Computed values

Task: estimate the transition-state theory on rev-vdW-DF2//r2SCAN+rVV10 result for the reaction [C4H7O]* + HfCl4 → Cl* + [C4H7O]HfCl3* at a full inhibitor layer of butanal (bound by butanal → C4H7O* + ½ H2; 5.6 per nm²), less one molecule per cell, on clean (100)-oriented TiN surface (10 Pa gas pressure, 1.78 nm² cell) (remark: not checked against measurements; from a constrained structure, not a true saddle; in the adsorbed product the ligand only bridges to the surface; the rate leaves out the wait in a deeper state, so may be far too fast; the top may be a constrained point on the way into the layer; the top of the way in, as none of the reaction's own was located; with estimated vibrations).
Answer: decadic logarithm of the reverse reaction rate constant, k in s⁻¹, at 250 °C -2.5